DFT results

G0W0@r2SCAN + r2SCAN relaxation energies predicts that a substitutional Y impurity at the Si site in beta-Si3N4 (remark: less sure for a partly filled d or f shell; the host's gap may be too narrow; not converged with the cell's size; not checked against measurements) has a charge-state transition level (0/-) referenced to the VBM of 0.98 eV.

DD-RSH-CAM gives an O interstitial in ScAl7N8 (space group Cm) (ordered alloy) (remark: a lower state may be missing; this method missed its lab check) a charge-state transition level (+/0) referenced to the VBM of 1.78 eV, a charge-state transition level (+/0) under the CBM of 4.23 eV, a charge-state transition level (0/2-) referenced to the VBM of 3.79 eV and a charge-state transition level (0/2-) under the CBM of 2.22 eV.

r2SCAN+rVV10 gives interstitial Pt inside the layer in free-standing monolayer 2H-MoS2 (remark: the same atoms are lower as another defect; such values missed their lab check) a charge-state transition level (0/-) referenced to the VBM of 1.74 eV, a charge-state transition level (0/-) under the CBM of 0.03 eV and an absolute (0/-1) transition level (vacuum level = 0) of -4.42 eV.

dielectric-dependent range-separated hybrid r2SCAN predicts that substitutional Sn on the P site in freestanding single-layer black phosphorus (remark: the same atoms are lower as another defect; a charge is only barely stable; such values missed their lab check) has a charge-state transition level (+/0) referenced to the VBM of 0.05 eV, a charge-state transition level (+/0) under the CBM of 2.10 eV and an absolute (+1/0) transition level (vacuum level = 0) of -5.71 eV.

HSE gives a substitutional Li impurity at the B site in h-BN (remark: the host's gap may be too narrow) a charge-state transition level (0/-) referenced to the VBM of 2.49 eV, a charge-state transition level (0/-) under the CBM of 3.03 eV, a charge-state transition level (-/2-) referenced to the VBM of 3.15 eV and a charge-state transition level (-/2-) under the CBM of 2.36 eV.

DD-RSH-CAM gives a substitutional Fe impurity at the Al site in InAl7N8 (space group Cm) (ordered compound, not a random alloy, Wyckoff site 2a, 4 × N at d_avg = 1.91 Å) (remark: less sure for a partly filled d or f shell; this method missed its lab check) a charge-state transition level (+/0) referenced to the VBM of 0.43 eV, a charge-state transition level (+/0) under the CBM of 4.79 eV, a charge-state transition level (0/-) referenced to the VBM of 3.74 eV and a charge-state transition level (0/-) under the CBM of 1.49 eV.

HISS gives Pd on Hf's site in monoclinic HfO2 (space group P21/c) (net spin 1 μB at charge -1 and 0 μB at charge -2, in a metastable form at charge -1) (remark: this method missed its lab check) a charge-state transition level (-/2-) referenced to the VBM of 2.45 eV and a charge-state transition level (-/2-) under the CBM of 4.12 eV.

HSE gives interstitial N next to interstitial N in wurtzite GaN (space group P63mc) (in its lowest form at each charge) (remark: not checked against measurements) a charge-state transition level (+/0) referenced to the VBM of 2.34 eV, a pressure coefficient of the (+1/0) charge transition level with respect to the valence band edge of -2 meV/GPa and a pressure derivative of the (+1/0) level depth below the conduction-band minimum of 40 meV/GPa.

r2SCAN+rVV10 gives sulfur atom replacing zirconium in a free-standing 1T-ZrS2 monolayer (remark: the carrier is lower when delocalised; one charge is never the lowest in HSE06 (negative U); an unsure charge correction; such values missed their lab check) a charge-state transition level (2+/+) referenced to the VBM of 0.30 eV, a charge-state transition level (2+/+) under the CBM of 1.23 eV and an absolute (+2/+1) transition level (vacuum level = 0) of -6.50 eV.

HSE predicts that a substitutional B impurity at the Se site in cristobalite-like GeSe2 (space group I-42d) (remark: the host's gap may be too narrow) has a charge-state transition level (-/3-) referenced to the VBM of 2.06 eV and a charge-state transition level (-/3-) under the CBM of 0.43 eV.

r²SCAN gives the complex formed by a substitutional O impurity at the F site and a H interstitial in CaF2 (space group Fm-3m) (lowest-energy structure taken separately for each charge) (remark: the pair may not be bound; one charge would lose its carrier to a band; not checked against measurements) a charge-state transition level (2+/+) referenced to the VBM of -0.05 eV, a pressure coefficient of the (+2/+1) charge transition level with respect to the valence band edge of -56 meV/GPa and a pressure derivative of the (+2/+1) level depth below the conduction-band minimum of 124 meV/GPa.

DD-RSH-CAM predicts that Co on Zn's site in ZnTe (space group F-43m) (remark: spin-orbit coupling matters here, and is left out; less sure for a partly filled d or f shell; a charge may not be stable; this method missed its lab check) has a charge-state transition level (0/-) referenced to the VBM of 2.79 eV and a charge-state transition level (0/-) under the CBM of 0.02 eV.

rev-vdW-DF2 gives Co on Se's site in free-standing monolayer 2H-MoSe2 (remark: its spin or shape changed in this method; such values missed their lab check) a charge-state transition level (0/-) referenced to the VBM of 1.36 eV, a charge-state transition level (0/-) under the CBM of 0.13 eV and an absolute (0/-1) transition level (vacuum level = 0) of -4.17 eV.

r2SCAN+rVV10 + spin-orbit coupling predicts that an adsorbed O adatom on a free-standing single puckered layer of SnS (remark: one charge is never the lowest in HSE06 (negative U); an unsure charge correction; such values missed their lab check) has a charge-state transition level (2+/+) referenced to the VBM of -0.27 eV, a charge-state transition level (2+/+) under the CBM of 2.05 eV, an absolute (+2/+1) transition level (vacuum level = 0) of -5.23 eV, a charge-state transition level (-/2-) referenced to the VBM of 1.08 eV, a charge-state transition level (-/2-) under the CBM of 0.71 eV and an absolute (-1/-2) transition level (vacuum level = 0) of -3.89 eV.

r²SCAN gives vanadium (V, which isn't a vacancy) on Ga's site in InGaZnO4 (space group P2/m) (with its cations ordered, in its lowest form at each charge) (remark: not checked against measurements) a charge-state transition level (2+/+) referenced to the VBM of 1.08 eV, a pressure coefficient of the (+2/+1) charge transition level with respect to the valence band edge of -21 meV/GPa and a pressure derivative of the (+2/+1) level depth below the conduction-band minimum of 40 meV/GPa.

HSE06 + a hydrogenic model with r2SCAN's band mass predicts that a B interstitial in anatase (TiO2) (remark: a lower state may be missing; the host's gap is unsure; this method missed its lab check) has a charge-state transition level (3+/2+) referenced to the VBM of 3.64 eV, a charge-state transition level (3+/2+) under the CBM of 0.04 eV, a charge-state transition level (2+/+) referenced to the VBM of 3.66 eV, a charge-state transition level (2+/+) under the CBM of 0.02 eV, a charge-state transition level (+/0) referenced to the VBM of 3.68 eV and a charge-state transition level (+/0) under the CBM of 0.00 eV.

r2SCAN+rVV10 on r2SCAN geometries predicts that an additional molybdenum atom in an amorphous SiBCN matrix containing 8% hydrogen (averaged over the lowest-energy site in each cell) (remark: not checked against measurements; the glass is a bond-switching model; the guest binds to a flaw of the glass in some cells; charge or spin leaves the guest in some cells) has a charge-state transition level (2+/+) referenced to the VBM of 0.15 eV.

dielectric-dependent range-separated hybrid r2SCAN gives Ti_ad on free-standing ML 2H-WS2 (remark: the same atoms are lower as another defect; a charge is only barely stable; such values missed their lab check) a charge-state transition level (0/-) referenced to the VBM of 2.88 eV, a charge-state transition level (0/-) under the CBM of 0.05 eV and an absolute (0/-1) transition level (vacuum level = 0) of -3.56 eV.

r2SCAN with HSE06 band edges predicts that Pt on Zr's site in ZrO2 (space group P42/nmc) (remark: spin-orbit coupling matters here, and is left out; less sure for a partly filled d or f shell; the host's gap may be too narrow) has a charge-state transition level (2-/4-) referenced to the VBM of 4.13 eV and a charge-state transition level (2-/4-) under the CBM of 1.57 eV.

r2SCAN with HSE06 band edges + a hydrogenic model with r2SCAN's band mass gives a Zn interstitial in anosovite-type Ta3N5 (remark: a lower state may be missing) a charge-state transition level (2+/+) referenced to the VBM of 2.26 eV, a charge-state transition level (2+/+) under the CBM of 0.01 eV, a charge-state transition level (+/0) referenced to the VBM of 2.27 eV and a charge-state transition level (+/0) under the CBM of 0.00 eV.

HSE gives a substitutional Si impurity at the As site in In3AlAs4 (space group P-43m) (ordered alloy) (remark: not converged with the cell's size; spin-orbit coupling matters here, and is left out; not checked against measurements) a charge-state transition level (0/-) referenced to the VBM of 0.05 eV and a charge-state transition level (0/-) under the CBM of 0.98 eV.

dielectric-dependent range-separated hybrid r2SCAN gives free-standing ML MoSi2N4 with O incorporated on an interior N lattice site (remark: depends on the cell's size; such values missed their lab check) a charge-state transition level (0/-) referenced to the VBM of 2.92 eV, a charge-state transition level (0/-) under the CBM of -0.08 eV and an absolute (0/-1) transition level (vacuum level = 0) of -3.10 eV.

PBEsol on r2SCAN geometries predicts that an additional aluminum atom in an amorphous SiOCN matrix containing 11% hydrogen (averaged over the lowest-energy site in each cell) (remark: not checked against measurements; the glass is a bond-switching model) has a charge-state transition level (3+/+) referenced to the VBM of 0.26 eV and a charge-state transition level (+/0) referenced to the VBM of 2.65 eV.

HSE gives a substitutional Ag impurity at the Al site in alpha-Al2O3 (lowest-energy structure taken separately for each charge) (remark: not checked against measurements) a charge-state transition level (-/2-) referenced to the VBM of 3.73 eV, a pressure coefficient of the (-1/-2) charge transition level with respect to the valence band edge of 21 meV/GPa and a pressure derivative of the (-1/-2) level depth below the conduction-band minimum of 30 meV/GPa.

HSE gives a Ru interstitial in wurtzite CdS (remark: a lower state may be missing; less sure for a partly filled d or f shell; this method missed its lab check) a charge-state transition level (2+/+) referenced to the VBM of 1.23 eV, a charge-state transition level (2+/+) under the CBM of 0.99 eV, a charge-state transition level (+/0) referenced to the VBM of 1.93 eV and a charge-state transition level (+/0) under the CBM of 0.30 eV.

HSE gives a substitutional Ba impurity at the Ge site in zincblende GeSi (remark: not converged with the cell's size) a charge-state transition level (0/-) referenced to the VBM of 0.50 eV and a charge-state transition level (0/-) under the CBM of 0.60 eV.

r2SCAN with HSE06 band edges predicts that a substitutional Sn impurity at the Sr site in cubic SrTiO3 (space group Pm-3m) (remark: the host's gap is unsure) has a charge-state transition level (2+/0) referenced to the VBM of 2.07 eV and a charge-state transition level (2+/0) under the CBM of 1.26 eV.

HSE gives a substitutional As impurity at the Li site in ferroelectric LiTaO3 (remark: the host's gap is unsure) a charge-state transition level (4+/2+) referenced to the VBM of 2.98 eV and a charge-state transition level (4+/2+) under the CBM of 2.51 eV.

DD-RSH-CAM gives a substitutional C impurity at the Al site in zincblende AlAs (remark: this method missed its lab check) a charge-state transition level (+/0) referenced to the VBM of 1.37 eV, a charge-state transition level (+/0) under the CBM of 0.86 eV, a charge-state transition level (0/-) referenced to the VBM of 1.79 eV and a charge-state transition level (0/-) under the CBM of 0.44 eV.

HSE06 on r2SCAN geometries predicts that an extra Ru atom in amorphous Ta2O5 (mean over cells' lowest sites) (remark: not checked against measurements; a learned potential made the glass; charge or spin leaves the guest in some cells) has a charge-state transition level (0/-) referenced to the VBM of 4.49 eV.

G0W0@r2SCAN + r2SCAN relaxation energies predicts that a Ru interstitial in 4H-SiC (remark: a lower state may be missing; less sure for a partly filled d or f shell; a charge may not be stable; the host's gap may be too narrow; not converged with the cell's size; not checked against measurements) has a charge-state transition level (2+/+) referenced to the VBM of 2.20 eV, a charge-state transition level (+/0) referenced to the VBM of 2.25 eV and a charge-state transition level (0/-) referenced to the VBM of 2.31 eV.

DD-RSH-CAM gives a Ta interstitial in diamond cubic Si (space group Fd-3m) (remark: a lower state may be missing; spin-orbit coupling matters here, and is left out; less sure for a partly filled d or f shell; a charge may not be stable; this method missed its lab check) a charge-state transition level (2+/+) referenced to the VBM of 0.29 eV, a charge-state transition level (2+/+) under the CBM of 0.79 eV, a charge-state transition level (+/0) referenced to the VBM of 0.50 eV and a charge-state transition level (+/0) under the CBM of 0.58 eV. In the lab, Si (Fd-3m) shows a defect level above the valence band of 0.19 eV (for Ta, double donor, probably interstitial), a defect level above the valence band of 0.24 eV (for Ta, double donor, interstitial), a defect level below the conduction band of 0.58 eV (for Ta, donor, interstitial) and a defect level below the conduction band of 0.58 eV (for Ta, donor, probably interstitial).